With DFT-PBEsol, we obtain for AgGaTe2 (I-42d) a density of 6.022 g cm⁻³, an average nearest-neighbour interatomic distance of 2.663 Å, a cell length a of 6.271 Å, a c of 12.14 Å and an average distance d_avg from Ag to the 4 nearest atoms of 2.736 Å. As measured, it has a density of 6.05 g/cm³ (chalcopyrite, X-ray) and a = 6.283, c = 11.94 Å (chalcopyrite).